Computed values

DFT-r2SCAN run on low-density a-InGaZnO4 (ρ = 4.75 g/cm³), Ga atom (bonded to 4 O; 2.82 Å from the defect) at interstitial H (charge -1; as a hydroxyl; nearest metals Ga at 2.3 Å, Zn at 2.5 Å, Ga at 2.7 Å, Ga at 2.8 Å and Zn at 3.0 Å) (remark: such values missed their lab check; a learned potential made the glass; it may ionize in a larger cell; metals trap two of the electrons, and in HSE06 such forms are almost never as stable as charge +1; includes a lasting rearrangement of the glass) finished: C_Q (e²qQ/h) of ⁷¹Ga = -12.3 MHz, EFG asymmetry parameter η = 0.89